First-principles data

Ca-Pt-Zn compound Ca3PtZn3 (No. 12) by r2SCAN -> states at the Fermi level per eV per atom of its element (Ca 3d) 0.54, states at the Fermi level per eV per atom of its element (Pt 5d) 0.15, states at the Fermi level per eV per atom of its element (Zn 3d) 0.006
Sr2PtGe2 (C2/m) by r2SCAN -> mean interband ε2 from 800 to 2500 nm 17
barium tantalum oxide (Ba20Ta8O39) (No. 5) by r2SCAN -> elastic constant (C44) 42.2 GPa, elastic constant (C55) 56.4 GPa, elastic constant (C66) 39.8 GPa, elastic constant (C15) 3.2 GPa, elastic constant (C25) -0.2 GPa, elastic constant (C35) 4.3 GPa
ZnSnP2O7 (P-1) by r2SCAN -> electron mass (at 26° from [10−1]) 0.48 m_e, electron mass (at 7° from b) 1.3 m_e, electron mass (at 15° from [101]) 2.6 m_e
Mg-Au compound Mg8Au (No. 139) by r2SCAN -> bulk modulus 47 GPa
Zr-Ni compound Zr5Ni (No. 123) by r2SCAN -> mean Bader basin volume (Zr) 21.0 Å³, mean Bader basin volume (Ni) 19.2 Å³
C11H18EuI2N4O3 (No. 2) by r2SCAN+rVV10 -> elastic constant (C24) 2.5 GPa, elastic constant (C25) 1.0 GPa, elastic constant (C26) 2.1 GPa, elastic constant (C34) 0.5 GPa, elastic constant (C35) 1.4 GPa, elastic constant (C36) 1.8 GPa
Ti3Mn3Ge2Si (No. 189) by r2SCAN -> width of hyperbolic range 0.00 eV, mean interband ε2 from 800 to 2500 nm 33
C14H11NO (No. 4) by r2SCAN+rVV10 -> shear modulus 3.5 GPa, Young's modulus 9.5 GPa, Poisson ratio 0.37, density 1.32 g/cm³, hydrostatic bulk modulus 10.5 GPa, universal anisotropy index 7.0
C9H8N2O2S (No. 4) by r2SCAN+rVV10 -> distance to the next valence band 0.00 eV
NaCrF4 (P21/c) by r2SCAN+U -> mean Bader charge (Na) 0.91 e, mean Bader charge (Cr) 2.08 e, mean Bader charge (F) -0.75 e
strontium nickel zinc germanide (Sr2Ni3ZnGe4) (No. 115) by r2SCAN -> nearest neighbours (Ni–Ge) 2.41 Å, nearest neighbours (Zn–Ge) 2.51 Å, nearest neighbours (Sr–Ge) 3.20 Å